When gaseous RhBr (name: rhodium monobromide) is calculated with PBE0-D3(BJ)//ωB97X-D3(BJ) (remark: the singlet is spin-contaminated, so the true gap is probably about twice this), the singlet energy relative to the triplet (without ZPE) is 0.32 eV. When gaseous MoO(OH)2 (name: dihydroxooxomolybdenum) is calculated with r2SCAN-D4//ωB97X-D3(BJ) (remark: the singlet is spin-contaminated, so the true gap may differ much; a ground state's spin is unsure), the singlet energy relative to the triplet (without ZPE) is 0.10 eV. When gaseous Te(NH2)⁺ (triplet, cation of: amidotellurium) is calculated with ωB97M-V//ωB97X-D3(BJ) (remark: the singlet is spin-contaminated, so the true gap may differ much; a ground state's spin is unsure), the singlet energy relative to the triplet (without ZPE) is -0.02 eV. When gaseous TaS⁺ (triplet, cation of: tantalum monosulfide) is calculated with B2GP-PLYP-D3(BJ)//ωB97X-D3(BJ) (remark: the singlet is spin-contaminated, so the true gap is probably about twice this; a ground state's spin is unsure), the singlet energy relative to the triplet (without ZPE) is 0.06 eV.